| Crystal | System | Functional | Remark | Result |
|---|---|---|---|---|
| slab model of the orthorhombic Pca21 Hf0.5Zr0.5O2 (101) surface (free-standing, 8 cation layers) | polar axis: c, ordering: alternate Hf/Zr planes, surface substitution: O → 2 F, count on each face: 2 per 37 Å² cell | r2SCAN+rVV10 | not checked against measurements; it may have no barrier to the lower form; only metastable | layer-averaged cation Bader charge (cation layer 7, numbered from the positive face of the polarisation) 2.70 e; layer-averaged cation Bader charge (cation layer 8, numbered from the positive face of the polarisation) 2.72 e |
| a free-standing (100) film of 7 cation layers cut from monoclinic (P21/c) HfO2 | bare | r2SCAN+rVV10 | not checked against measurements | average Bader charge on the cations of cation plane 7, counting from the surface of higher vacuum energy 2.58 e |
| slab model of the orthorhombic Pca21 ZrO2 (001) surface (free-standing, 8 cation layers) | polar along c, each face carrying 2 H2O per 27 Å² cell, with 1 H⁺ fewer on the positive face and 1 more on the negative face | r2SCAN+rVV10 | not checked against measurements | layer-averaged cation Bader charge (cation layer 7, numbered from the positive face of the polarisation) 2.68 e; layer-averaged cation Bader charge (cation layer 8, numbered from the positive face of the polarisation) 2.69 e |